* vacuum-separated Hf$_{0.5}$Zr$_{0.5}$O$_2$ (100) slab containing 6 cation planes and constructed from the non-centrosymmetric orthorhombic structure (space group Pca2_1), polar axis c, Hf and Zr in alternate planes, 1×2 cell, bare, doped with 1 La for Hf and 1 F for O per 51 Å² cell, dopants in the outermost cation layer at the face with the lower vacuum level before doping: r²SCAN on r²SCAN+rVV10 geometries (remark: the same calculation in r2SCAN+rVV10 missed its lab check; the doped film is only metastable) dopant segregation energy (mid-film reference, negative when segregation is favored) -2.250 eV per La